{"formula": "lacunar spinel Nb4GaS8", "xc": "DFT (r2SCAN)", "⟨ε_2^inter⟩ (λ = 800–2500 nm)": 4.28, "volume-normalized absorption cross-section of a small spherical particle in water, averaged over λ = 700–1350 nm [μm² per μm³]": 3.6, "volume-normalized absorption cross-section of a small spherical particle in water, averaged over λ = 400–700 nm [μm² per μm³]": 8.1}